Simulation summary

| Compound | Space group | System | Functional | Result |
|---|---|---|---|---|
| zinc tetraborate (ZnB4O7) | Cmcm, No. 63 | calculated at 600 K | r2SCAN | single-grain lattice thermal conductivity κl (a axis, 100 nm grain) 7.2 W m-1 K-1; κL ∥ b (within one 100 nm grain) 7.1 W m-1 K-1; κL along c in a single 100 nm grain 8.5 W m-1 K-1 |
| Ca3Ge2P4 | P21/c, No. 14 | - | HSE06 + spin-orbit coupling | σ/τ at zero doping and T = 900 K 0.0015 ×10¹⁸ per Ω m s |
| pyrochlore Y2Ge2O7 | Fd-3m | - | r2SCAN | ωLO,max 711 1/cm |
| Al2La6GeS14 | P3, No. 143 | calculated at 600 K | r2SCAN | phonon frequency at 50% of cumulative κ_lat (grain size 100 nm) 37 1/cm; phonon frequency at 90% of cumulative κ_lat (grain size 100 nm) 74 1/cm |